Calculated properties

DFT (r2SCAN) gives AgAuGa$_{2}$Sm (space group #129) an average DOS within approximately ±0.2 eV of the Fermi level of 1.082 states/eV per atom, a spin polarisation near the Fermi level of 61.06 % and a largest atomic spin magnetic moment of 5.375 Bohr magnetons.
DFT-PBEsol predicts that Sr3CoZnO6 (space group R-3c) (spins alternating (0001) planes) has an average DOS within approximately ±0.4 eV of the Fermi level of 0.399 states/eV per atom, a largest atomic spin magnetic moment of 0.664 Bohr magnetons and an E − E(FM start) of 55.41 meV per Co atom.
SevenNet-l3i5 (machine-learned potential) gives Ba2SrCl6 (space group P-62m) a bulk modulus B$_{0}$ of 34 GPa.
DFT-PBEsol gives AlCo$_{2}$Si (space group #225) (spins antiparallel between neighbouring (001) planes) a crystal density of 6.703 g cm⁻³ and a mean nearest-neighbour (NN) spacing of 2.410 Å.